crystal  space group  case  theory  average electron effective mass [m_e]
Mg5HgSTe2Se3  Cm  +1.2% biaxial strain in the (100) plane  PBEsol  0.15